DFT results

layered hexagonal (held flat) AlN with Zn on 8.33% of the cation sites and O on 8.33% of the anion sites (stress-free, one quasi-random Al44Zn4N44O4 cell) was studied in r2SCAN+rVV10 (remark: not checked against measurements), where its energy relative to the wurtzite phase equals 224.5 meV per formula unit.